First-principles data

palladium bismuth antimonide (Pd4BiSb12) (space group Im-3, #204) (temperature: 30) was studied in PET-MAD, anharmonic (SCPH), on a structure that the potential relaxed and DFT didn't, where its static frequency of the softest supercell mode at 30 K from SCPH with an MLIP equals -7 cm-1, its static-limit frequency of the lowest-lying mode that doubles the unit cell, from SCPH at 30 K with a machine-learned force field equals -7 cm-1, its static frequency of the lowest Γ-point optical phonon at 30 K from SCPH with a machine-learned potential equals 20 cm-1, its σ^A (30 K, SCPH, MLIP, incl. zero-point motion) equals 0.17, its volume at 30 K from SCPH with a machine-learned potential equals 25.68 A^3/atom and its F_vib(30 K, SCPH, MLIP) equals 18.0 meV per atom.